DFT results

Task: estimate the GGA-PBEsol result for the (100) surface plane of intermetallic SrCu<sub>4</sub>Ga<sub>4</sub> in I4/m (8.3 Å film).
Answer: surface formation energy 1.04 J m⁻²

Q: What does GGA-PBEsol give for the (110) surface plane of CsKSiH<sub>6</sub> in F-43m (11.4 Å film)?
A: The surface formation energy is 0.17 J m⁻².

Q: What does LDA (VWN) give for the (010) surface plane of intermetallic Hf<sub>3</sub>Mo<sub>2</sub>Pd in Cmmm (20.6 Å film) (remark: doubtful: it includes the strain energy of another functional's geometry)?
A: The surface formation energy is 2.79 J m⁻².

Q: What does r2SCAN+SOC give for the (100) surface plane of intermetallic Zr<sub>5</sub>Ru in C2/m (5.1 Å film) (remark: doubtful: it includes the strain energy of another functional's geometry)?
A: The surface formation energy is 1.61 J m⁻².

Task: estimate the r2SCAN+rVV10 result for the (001) surface plane of NbNiB<sub>2</sub> (niobium nickel boride) in Pnma (4.1 Å film).
Answer: surface formation energy 3.33 J m⁻²

Task: estimate the N12 result for the (110) surface plane of Ba<sub>2</sub>LuWO<sub>6</sub> (barium lutetium tungsten oxide) in Fm-3m (8.8 Å film) (remark: doubtful: it includes the strain energy of another functional's geometry).
Answer: surface formation energy 1.17 J m⁻²

Q: What does EAM (force field) give for the (0001) surface plane of intermetallic Mg<sub>2</sub>PdAl in P6<sub>3</sub>/mmc (8.6 Å film)?
A: The surface formation energy is 0.45 J m⁻².

Q: What does GAM give for the (100) surface plane of BaCoSi (barium cobalt silicide) in P4/nmm (3.9 Å film) (remark: doubtful: it includes the strain energy of another functional's geometry)?
A: The surface formation energy is 0.84 J m⁻².

Q: What does GGA-PBEsol give for the (11-20) surface plane of NbInS<sub>2</sub> (niobium indium sulfide) in P-6m2 (4.9 Å film)?
A: The surface formation energy is 1.24 J m⁻².

Task: estimate the PET-MAD-S 1.6 (machine-learned potential) result for the (110) surface plane of half-Heusler TiRhSb (8.6 Å film).
Answer: surface formation energy 1.77 J m⁻²

Q: What does GGA-PBEsol give for the (100) surface plane of KBa<sub>2</sub>BiO<sub>5</sub> (potassium barium bismuth oxide) in Immm (8.6 Å film)?
A: The surface formation energy is 0.51 J m⁻².

Q: What does r²SCAN give for the (010) surface of Ga2V2O7 in C2/m (12.8 Å film)?
A: The surface formation energy is 1.02 J m⁻².

Q: What does HSE give for the (100) surface plane of intermetallic Mg<sub>5</sub>Zn<sub>4</sub> in I4/mmm (17.5 Å film) (remark: doubtful: it includes the strain energy of another functional's geometry)?
A: The surface formation energy is 0.74 J m⁻².

Q: What does GGA-PBEsol give for the (010) surface plane of intermetallic MnFe<sub>6</sub>Al<sub>5</sub> in Cmmm (12.0 Å film)?
A: The surface formation energy is 2.33 J m⁻².

Q: What does MACE-MPA-0 (machine-learned potential) give for the (101) surface of Ti2RuNi2Al5 in P4/mmm (5.7 Å film)?
A: The surface formation energy is 2.17 J m⁻².

Q: What does r2SCAN+rVV10 give for the (010) surface plane of GaAlBAs<sub>3</sub> in Cm (9.4 Å film)?
A: The surface formation energy is 0.89 J m⁻².

Q: What does GGA-PBEsol give for the (100) surface of HfRh2Al5 in I4/mmm (8.1 Å film)?
A: The surface formation energy is 2.05 J m⁻².

Q: What does GAM give for the (10-10) surface plane of intermetallic UAu<sub>2</sub> in P6/mmm (12.4 Å film) (remark: not the ground state; doubtful: it includes the strain energy of another functional's geometry)?
A: The surface formation energy is 0.74 J m⁻².

Q: What does GGA-PBEsol give for the (0001) surface plane of intermetallic Ca<sub>2</sub>Pd<sub>6</sub>Sn in P-3m1 (17.9 Å film)?
A: The surface formation energy is 1.10 J m⁻².

Q: What does r²SCAN give for the (010) surface plane of In<sub>5</sub>Ge (indium germanide) in Cmmm (8.2 Å film)?
A: The surface formation energy is 0.29 J m⁻².

Task: estimate the r²SCAN result for the (010) surface plane of intermetallic AgGa<sub>2</sub>Al<sub>3</sub> in C2/m (4.3 Å film).
Answer: surface formation energy 0.85 J m⁻²

Task: estimate the HISS+SOC result for the (110) surface plane of intermetallic TaCuZn<sub>2</sub> in P4mm (4.0 Å film) (remark: doubtful: it includes the strain energy of another functional's geometry).
Answer: surface formation energy 1.71 J m⁻²

Task: estimate the BLYP result for the (111) surface of Cu2P in Fm-3m (9.4 Å film) (remark: doubtful: it includes the strain energy of another functional's geometry).
Answer: surface formation energy 0.46 J m⁻²

Task: estimate the BEEF-vdW result for the (100) surface plane of Hf<sub>2</sub>TiNbN<sub>4</sub> (hafnium titanium niobium nitride) in I-4m2 (11.0 Å film) (remark: doubtful: it includes the strain energy of another functional's geometry).
Answer: surface formation energy 1.38 J m⁻²

Q: What does r²SCAN give for the (100) surface plane of Be<sub>2</sub>HgZn<sub>3</sub>S<sub>6</sub> (beryllium mercury zinc sulfide) in C2 (16.7 Å film)?
A: The surface formation energy is 0.56 J m⁻².

Q: What does GGA-PBEsol give for the (110) surface plane of intermetallic Hf<sub>5</sub>ZrCo<sub>4</sub> in P4/mmm (6.7 Å film)?
A: The surface formation energy is 1.85 J m⁻².

Q: What does r²SCAN give for the (100) surface plane of In<sub>4</sub>GeS<sub>3</sub> in I4/mmm (8.4 Å film)?
A: The surface formation energy is 0.38 J m⁻².

Task: estimate the DFT-LDA result for the (101) surface of ScSnTe in P4/nmm (11.1 Å film).
Answer: surface formation energy 0.87 J m⁻²

Q: What does SevenNet-l3i5 (machine-learned potential) give for the (110) surface plane of intermetallic IrRh<sub>4</sub>Al<sub>5</sub> in P4/mmm (8.4 Å film)?
A: The surface formation energy is 1.62 J m⁻².

Task: estimate the HSE result for the (11-20) surface of CaAg2Se2 in P-3m1 (8.6 Å film).
Answer: surface formation energy 0.50 J m⁻²

Task: estimate the GGA-PBEsol result for the (100) surface plane of intermetallic Ta<sub>6</sub>VFe in I4/mmm (11.2 Å film).
Answer: surface formation energy 2.69 J m⁻²

Task: estimate the r²SCAN result for the (010) surface plane of Ba<sub>3</sub>Zn<sub>2</sub>P<sub>4</sub> (barium zinc phosphide) in C2/m (8.6 Å film).
Answer: surface formation energy 0.74 J m⁻²